Computed values

PBEsol on rescaled r2SCAN geometries predicts that a freestanding (100) thin film (t = 1.1 nm) of cubic CoSi [P213] (20 atomic layers, both faces Co/Si-terminated and cut 0.87 Å above the next Co/Si layer, 300 K, current along the more conductive in-plane <100> axis) (remark: not checked against measurements; functionals differ widely on its moments) has a width-normalized ballistic conductance at ΔE_F = -0.2 eV of 4.23 G₀/nm, a width-normalized ballistic conductance at ΔE_F = -0.1 eV of 3.16 G₀/nm, a width-normalized ballistic conductance at ΔE_F = +0.1 eV of 4.39 G₀/nm and a width-normalized ballistic conductance at ΔE_F = +0.2 eV of 3.90 G₀/nm.
PBEsol on rescaled r2SCAN geometries predicts that a freestanding (110) thin film (t = 1.05 nm) of cubic AlRu [Pm-3m] (5 atomic layers, with 7.9 Cl atoms/nm² adsorbed in an ordered layer on the top face, 300 K, current along [1-10]) (remark: not checked against measurements; functionals differ widely on its moments; the adsorbed atoms are so close that they probably repel and overlap) has a ballistic conductance normalised to width of 10.6 G₀/nm, a ballistic conductance per unit cross-sectional area of 0.778 ×10¹⁵ S/m², a ballistic conductance per unit area normalised by its bulk value of 0.568, a conductivity relative to bulk at the same constant relaxation time of 0.310 and a G_bal/G_bal,clean along the same crystal direction of 0.844.
PBEsol on rescaled r2SCAN geometries predicts that a free-standing 2.93 nm thick (100) film of PtAl [P213] (24 atomic layers, both faces Al/Pt-terminated and cut 0.92 Å above the next Al/Pt layer, 300 K, current along the less conductive in-plane <100> axis) (remark: not checked against measurements) has a ballistic conductance normalised to width of 6.54 G₀/nm, a ballistic conductance per unit cross-sectional area of 0.173 ×10¹⁵ S/m², a ballistic conductance per unit area normalised by its bulk value of 0.830 and a conductivity relative to bulk at the same constant relaxation time of 0.850.
RPBE on rescaled r2SCAN geometries gives a free-standing 1.07 nm thick (111) film of NiAl [Pm-3m] (13 atomic layers, both faces Al-terminated, with 7.1 N atoms/nm² adsorbed in an ordered layer on the top face, 300 K, current along [10-1]) (remark: not checked against measurements) a width-normalized ballistic conductance at ΔE_F = -0.2 eV of 7.50 G₀/nm, a width-normalized ballistic conductance at ΔE_F = -0.1 eV of 7.90 G₀/nm, a width-normalized ballistic conductance at ΔE_F = +0.1 eV of 7.32 G₀/nm and a width-normalized ballistic conductance at ΔE_F = +0.2 eV of 6.89 G₀/nm.
DFT (r2SCAN) gives a freestanding (010) thin film (t = 0.54 nm) of orthorhombic TiSi [Pnma] (3 atomic layers, 300 K, current along [100]) (remark: not checked against measurements) a width-normalized ballistic conductance at ΔE_F = -0.2 eV of 2.88 G₀/nm, a width-normalized ballistic conductance at ΔE_F = -0.1 eV of 1.49 G₀/nm, a width-normalized ballistic conductance at ΔE_F = +0.1 eV of 1.73 G₀/nm and a width-normalized ballistic conductance at ΔE_F = +0.2 eV of 2.05 G₀/nm.
RPBE on rescaled r2SCAN geometries gives a freestanding (111) thin film (t = 1.18 nm) of cubic ScAl3 [Pm-3m] (5 atomic layers, 300 K, current along [1-21]) (remark: not checked against measurements) a width-normalized ballistic conductance at ΔE_F = -0.2 eV of 6.75 G₀/nm, a width-normalized ballistic conductance at ΔE_F = -0.1 eV of 5.04 G₀/nm, a width-normalized ballistic conductance at ΔE_F = +0.1 eV of 5.77 G₀/nm and a width-normalized ballistic conductance at ΔE_F = +0.2 eV of 6.46 G₀/nm.
RPBE on rescaled r2SCAN geometries gives a free-standing 0.48 nm thick (111) film of Nb [Im-3m] (5 atomic layers, 300 K, current along [10-1]) (remark: not checked against measurements) a ballistic conductance normalised to width of 3.95 G₀/nm, a ballistic conductance per unit cross-sectional area of 0.635 ×10¹⁵ S/m², a ballistic conductance per unit area normalised by its bulk value of 0.346 and a conductivity relative to bulk at the same constant relaxation time of 0.199.
PBEsol + non-self-consistent spin-orbit coupling on rescaled r2SCAN geometries gives a freestanding (100) thin film (t = 1.14 nm) of cubic Rh [Fm-3m] (6 atomic layers, 300 K, current along [011]) (remark: not checked against measurements) a ballistic conductance normalised to width of 25.2 G₀/nm, a ballistic conductance per unit cross-sectional area of 1.72 ×10¹⁵ S/m², a ballistic conductance per unit area normalised by its bulk value of 0.753 and a conductivity relative to bulk at the same constant relaxation time of 0.574.